Formula	Case	Method	Remark	Result
CH3CH2C adsorbed on Si-terminated TiSi(210) (axes b < c < a)	-	rev-vdW-DF2	-	net Bader charge on the adsorbate -1.35 e; work function change on adsorption (one adsorbate per 0.97 nm²) -0.36 eV; highest harmonic wavenumber of the adsorbate 3017 cm-1
aqueous-phase ligand exchange [Ru(C2O4)(H2O)4]⁺ + C2O4²⁻ → [Ru(C2O4)2(H2O)2]⁻ + 2 H2O	ligand, in any protonation state: oxalate	LC-ωPBE-D3(BJ)/SMD//B3LYP-D4 with no outer waters	the same calculation in ωB97M-V/SMD missed its lab check; the method's mean absolute error on like measurements is 8.8 log units	log10 of the binding constant at 25 °C 20.1
self-trapped holes (a peroxide at charge +2) in amorphous In-Ga-Zn oxide (In:Ga:Zn = 2:1:2)	on atoms within a few Å of an O site at the top of the valence band, originally bonded to Zn at 1.98 Å, In at 2.13 Å, In at 2.14 Å	DD-PBE0	a learned potential made the glass; not checked against measurements, and a related check on crystals missed; a single hole may be bound too weakly; one site in one model; includes a lasting rearrangement of the glass	effective correlation energy U -0.86 eV
otherwise hydrogen-covered 4H-SiC(000-1)	reaction CH3Cl(g) → CH3* + Cl* (dissociative adsorption) at two neighbouring top atoms (bare C and bare C), 0.98 nm² cell	r2SCAN+rVV10	-	zero-point correction to the activation barrier (from the adsorbed state) -0.07 eV; zero-point correction to the transition-state energy (relative to the separated reactants) -0.06 eV; zero-point correction to the adsorption energy before reaction 0.02 eV; zero-point correction to the reaction energy (from the separated reactants to the product) 0.09 eV